Simulation summary

antipolar orthorhombic Hf0.5Zr0.5O2 (space group Pbca) in which lanthanum and scandium substitute for 3.12% and 3.12% of the cations, respectively, and 1.56% of the oxygen sites are left empty to compensate, stress-free, Hf15Zr15LaScO63 SQS supercell, one configuration; r²SCAN+rVV10 (remark: not checked against measurements); min(a_pc, b_pc, c_pc): 5.019 Å; intermediate edge length of the pseudocubic cell: 5.090 Å; maximum pseudocubic lattice parameter: 5.250 Å
(Y, Ta)-codoped t-ZrO2 (P42/nmc) with dopants on 6.25% and 6.25% of cation sites, respectively, polar-phase (001) in-plane lattice, ε_∥ = 0%, this phase in its lowest-energy epitaxial orientation, single quasirandom Zr28Y2Ta2O64 supercell; GGA-PBEsol (remark: not checked against measurements); min(a_pc, b_pc, c_pc): 5.059 Å; intermediate edge length of the pseudocubic cell: 5.075 Å; maximum pseudocubic lattice parameter: 5.260 Å
tetragonal HfO2:Te (P42/nmc, Te at 6.25% of cations), stress-free, Hf30Te2O64 SQS supercell, one configuration; LDA (remark: not checked against measurements; the tetragonal cell is distorted, and is tetragonal only on average); min(a_pc, b_pc, c_pc): 5.037 Å; intermediate edge length of the pseudocubic cell: 5.043 Å; maximum pseudocubic lattice parameter: 5.137 Å
antipolar orthorhombic (Pbca) ZrO2 with La on 12.5% of the cation sites and compensating vacancies on 3.12% of the O sites, with the dopants filling adjacent cation planes in turn, normal to the polar phase's c axis, stress-free, Zr28La4O62 cell; r²SCAN+rVV10 (remark: not checked against measurements; the antipolar phase is strongly distorted); min(a_pc, b_pc, c_pc): 5.122 Å; intermediate edge length of the pseudocubic cell: 5.192 Å; maximum pseudocubic lattice parameter: 5.254 Å
polar orthorhombic (Pca21) Hf0.5Zr0.5O2 with Al on 6.25% of the cation sites and compensating vacancies on 1.56% of the O sites, clamped to the polar phase's (001) plane at +2% biaxial strain, in its own lowest orientation, one quasi-random Hf15Zr15Al2O63 cell; GGA-PBEsol (remark: not checked against measurements); min(a_pc, b_pc, c_pc): 4.957 Å; intermediate edge length of the pseudocubic cell: 5.115 Å; maximum pseudocubic lattice parameter: 5.335 Å
monoclinic (P21/c) HfO2 with La on 3.12% of the cation sites, Gd on 3.12% of the cation sites and compensating vacancies on 1.56% of the O sites, stress-free, one quasi-random Hf30LaGdO63 cell; HSE06 (remark: not checked against measurements); min(a_pc, b_pc, c_pc): 5.153 Å; intermediate edge length of the pseudocubic cell: 5.204 Å; maximum pseudocubic lattice parameter: 5.327 Å
P21/c ZrO2 co-doped with 6.25% Ta on the cation sublattice and 3.12% N on the anion sublattice, stress-free, Zr30Ta2O62N2 SQS supercell, one configuration; HSE06 (remark: not checked against measurements); min(a_pc, b_pc, c_pc): 5.139 Å; intermediate edge length of the pseudocubic cell: 5.184 Å; maximum pseudocubic lattice parameter: 5.321 Å
vacancy-containing Hf0.25Zr0.75O2, antipolar o-phase (Pbca), 1.56% of O lattice sites unoccupied without compensation, stress-free, Zr24Hf8O63 SQS supercell, one configuration; LDA (remark: not checked against measurements); min(a_pc, b_pc, c_pc): 4.978 Å; intermediate edge length of the pseudocubic cell: 5.013 Å; maximum pseudocubic lattice parameter: 5.203 Å
antipolar orthorhombic (Pbca) Hf0.5Zr0.5O2 with Ta on 3.12% of the cation sites and N on 1.56% of the anion sites, stress-free, one quasi-random Zr16Hf15TaO63N cell; r²SCAN+rVV10 (remark: not checked against measurements); min(a_pc, b_pc, c_pc): 5.009 Å; intermediate edge length of the pseudocubic cell: 5.065 Å; maximum pseudocubic lattice parameter: 5.236 Å
monoclinic (P21/c) ZrO2 with Ti on 12.5% of the cation sites, stress-free, one quasi-random Zr28Ti4O64 cell; HSE06 (remark: not checked against measurements); min(a_pc, b_pc, c_pc): 5.107 Å; intermediate edge length of the pseudocubic cell: 5.158 Å; maximum pseudocubic lattice parameter: 5.302 Å
monoclinic (P21/c) Hf0.5Zr0.5O2 with Gd on 6.25% of the cation sites and compensating vacancies on 1.56% of the O sites, clamped to the polar phase's (111) plane at +3% biaxial strain, in its own lowest orientation, one quasi-random Hf15Zr15Gd2O63 cell; r²SCAN+rVV10 (remark: not checked against measurements); min(a_pc, b_pc, c_pc): 5.015 Å; intermediate edge length of the pseudocubic cell: 5.171 Å; maximum pseudocubic lattice parameter: 5.350 Å
t-phase HfO2 (P42/nmc) with 12.5% Yb (cation-site basis) and 3.12% compensating O vacancies (O-site basis), stress-free, Hf28Yb4O62 SQS supercell, one configuration; HSE06 (remark: not checked against measurements; the tetragonal cell is distorted, and is tetragonal only on average; nearer to cubic than to tetragonal); min(a_pc, b_pc, c_pc): 5.106 Å; intermediate edge length of the pseudocubic cell: 5.114 Å; maximum pseudocubic lattice parameter: 5.127 Å
Gd,Si-codoped m-HfO2 (P21/c), 12.5% Gd and 6.25% Si per cation site, compensating V_O on 3.12% of O sites, stress-free, Hf26Gd4Si2O62 SQS supercell, one configuration; GGA-PBEsol (remark: not checked against measurements); min(a_pc, b_pc, c_pc): 5.189 Å; intermediate edge length of the pseudocubic cell: 5.206 Å; maximum pseudocubic lattice parameter: 5.320 Å
P42/nmc Al:ZrO2 (6.25% Al on the cation sublattice, 1.56% compensating V_O on the O sublattice, dopants filling adjacent (010) cation planes in sequence, indexed in the polar-phase cell), no external stress, supercell composition Zr30Al2O63; r²SCAN+rVV10 (remark: not checked against measurements); min(a_pc, b_pc, c_pc): 5.071 Å; intermediate edge length of the pseudocubic cell: 5.078 Å; maximum pseudocubic lattice parameter: 5.130 Å
monoclinic HfO2, space group P21/c, with La on 3.12% and Ta on 3.12% of cation sites, stress-free, Hf30LaTaO64 SQS supercell, one configuration; r²SCAN+rVV10 (remark: not checked against measurements); min(a_pc, b_pc, c_pc): 5.106 Å; intermediate edge length of the pseudocubic cell: 5.201 Å; maximum pseudocubic lattice parameter: 5.262 Å
monoclinic (P21/c) Hf0.5Zr0.5O2 with Gd on 12.5% of the cation sites and compensating vacancies on 3.12% of the O sites, clamped to the polar phase's (111) plane at +2% biaxial strain, in its own lowest orientation, one quasi-random Hf14Zr14Gd4O62 cell; LDA (remark: not checked against measurements); min(a_pc, b_pc, c_pc): 4.976 Å; intermediate edge length of the pseudocubic cell: 5.096 Å; maximum pseudocubic lattice parameter: 5.304 Å
monoclinic (P21/c) HfO2 with Al on 6.25% of the cation sites and Ta on 6.25% of the cation sites, clamped to the polar phase's (001) plane at 0% biaxial strain, in its own lowest orientation, one quasi-random Hf28Al2Ta2O64 cell; r²SCAN+rVV10 (remark: not checked against measurements); min(a_pc, b_pc, c_pc): 4.979 Å; intermediate edge length of the pseudocubic cell: 5.219 Å; maximum pseudocubic lattice parameter: 5.233 Å
vacancy-containing Hf0.75Zr0.25O2, antipolar o-phase (Pbca), 3.12% of O lattice sites unoccupied without compensation, stress-free, Hf24Zr8O62 SQS supercell, one configuration; r²SCAN+rVV10 (remark: not checked against measurements); min(a_pc, b_pc, c_pc): 5.002 Å; intermediate edge length of the pseudocubic cell: 5.038 Å; maximum pseudocubic lattice parameter: 5.228 Å
tetragonal (P42/nmc) Hf0.5Zr0.5O2 with Ge on 6.25% of the cation sites, clamped to the polar phase's (111) plane at -2% biaxial strain, in its own lowest orientation, one quasi-random Hf15Zr15Ge2O64 cell; r²SCAN (remark: not checked against measurements; the tetragonal cell is distorted, and is tetragonal only on average); min(a_pc, b_pc, c_pc): 5.062 Å; intermediate edge length of the pseudocubic cell: 5.069 Å; maximum pseudocubic lattice parameter: 5.236 Å
t-phase ZrO2 (P42/nmc) with 3.12% Mg (cation-site basis) and 1.56% compensating O vacancies (O-site basis), polar-phase (111) in-plane lattice, ε_∥ = +2%, this phase in its lowest-energy epitaxial orientation, single quasirandom Zr31MgO63 supercell; GGA-PBEsol (remark: not checked against measurements; the tetragonal cell is distorted, and is tetragonal only on average); min(a_pc, b_pc, c_pc): 5.103 Å; intermediate edge length of the pseudocubic cell: 5.107 Å; maximum pseudocubic lattice parameter: 5.211 Å
monoclinic (P21/c) ZrO2 with Ce on 6.25% of the cation sites, with the dopants filling adjacent cation planes in turn, normal to the polar phase's b axis, stress-free, Zr30Ce2O64 cell; GGA-PBEsol; min(a_pc, b_pc, c_pc): 5.157 Å; intermediate edge length of the pseudocubic cell: 5.229 Å; maximum pseudocubic lattice parameter: 5.315 Å
monoclinic (P21/c) Hf0.5Zr0.5O2 with Co on 3.12% of the cation sites and compensating vacancies on 1.56% of the O sites, stress-free, one quasi-random Zr16Hf15CoO63 cell; GGA-PBEsol (remark: not checked against measurements); min(a_pc, b_pc, c_pc): 5.117 Å; intermediate edge length of the pseudocubic cell: 5.182 Å; maximum pseudocubic lattice parameter: 5.286 Å
antipolar orthorhombic ZrO2 (space group Pbca) in which cerium substitutes for 12.5% of the cations by filling consecutive cation layers one at a time (layers normal to b of the polar phase), no external stress, supercell composition Zr28Ce4O64; GGA-PBEsol; min(a_pc, b_pc, c_pc): 5.084 Å; intermediate edge length of the pseudocubic cell: 5.124 Å; maximum pseudocubic lattice parameter: 5.276 Å
antipolar orthorhombic (Pbca) Hf0.5Zr0.5O2 doped with 9.38 cat.% Be, charge-compensated by oxygen vacancies on 4.69% of the O sites, stress-free, Zr15Hf14Be3O61 SQS supercell, one configuration; LDA (remark: not checked against measurements); min(a_pc, b_pc, c_pc): 4.997 Å; intermediate edge length of the pseudocubic cell: 5.021 Å; maximum pseudocubic lattice parameter: 5.152 Å